Calculations on Sb substituting for Bi in NiAs-type NiBi [P63/mmc] (25% Sb) with PBEsol yield a lattice constant a of 4.051 Å, a lattice constant c of 5.170 Å, a mean distance from the doped site to its 6 nearest neighbours of 2.642 Å and a change in volume per atom of -2.679 %.
With PBEsol, we obtain for B on the Ni site (BNi) (next to 8 Fe and 4 Pt) in Fe<sub>4</sub>CoPtNi<sub>2</sub> [P4/mmm] (1 in 8) a lattice constant a of 3.524 Å, a lattice constant c of 7.279 Å, a mean distance from the doped site to its 12 nearest neighbours of 2.530 Å and a change in volume per atom of -1.269 %.
Calculations on Cl substituting for B (next to 4 Hf and 2 Ta) in HfTaB2 [P4/mmm] (1 in 16) with r2SCAN yield a lattice constant a of 3.333 Å, a lattice constant c of 4.724 Å, a mean distance from the doped site to its 6 nearest neighbours of 2.476 Å and a change in volume per atom of 1.674 %.
With r2SCAN, we obtain for C on the N site (CN) (next to 1 Ge and 3 Si) in GeSi<sub>2</sub>N<sub>4</sub> [Imma] (1 in 16) a lattice constant a of 5.602 Å, a lattice constant b of 5.618 Å, a lattice constant c of 7.920 Å, a mean distance from the doped site to its 4 nearest neighbours of 1.943 Å and a change in volume per atom of 1.209 %.
With r2SCAN, we obtain for Pb8S7Se [P2/m] a lattice constant a of 7.350 Å, a lattice constant b of 4.243 Å, a lattice constant c of 14.07 Å and a β of the conventional cell of 100.0 °.
Calculations on WMo<sub>2</sub>Si<sub>6</sub> [C222] with PBEsol yield a lattice constant a of 4.579 Å, a lattice constant b of 7.925 Å and a lattice constant c of 6.581 Å.
Calculations on Nb<sub>5</sub>S<sub>8</sub> [C2/m] with PBE+D3(BJ) yield a lattice constant a of 24.94 Å, a lattice constant b of 3.247 Å, a lattice constant c of 5.719 Å, a density of 5.295 g/cm³, a mean distance to the nearest neighbour of 2.450 Å and a β of the conventional cell of 102.5 °.
With PBEsol, we obtain for PaIr<sub>3</sub> [P4/mmm] (under +2.4% of biaxial strain in the (001) plane) a lattice constant a of 4.134 Å and a lattice constant c of 3.952 Å.
With PBEsol, we obtain for Ba4Nb2O9 [P63/m] a lattice constant a of 6.048 Å and a lattice constant c of 16.49 Å.
Calculations on Fe substituting for Al in In3AlP4 [R3m] (1 in 4) with PBEsol yield a lattice constant a of 4.076 Å, a lattice constant c of 39.85 Å, a mean distance from the doped site to its 4 nearest neighbours of 2.364 Å and a change in volume per atom of -0.568 %.
With r2SCAN, we obtain for C on the P site (CP) (next to 4 Mo and 2 W) in TaWMoP<sub>3</sub> [Amm2] (16.7% C) a lattice constant a of 3.171 Å, a lattice constant b of 3.215 Å, a lattice constant c of 16.79 Å, a mean distance from the doped site to its 6 nearest neighbours of 2.365 Å and a change in volume per atom of -4.234 %.
With r2SCAN, we obtain for Cs2SeBr6 [Fm-3m] a lattice constant a of 10.87 Å, a density of 4.259 g/cm³, a mean distance to the nearest neighbour of 2.873 Å and a shortest distance between two atoms of 2.595 Å.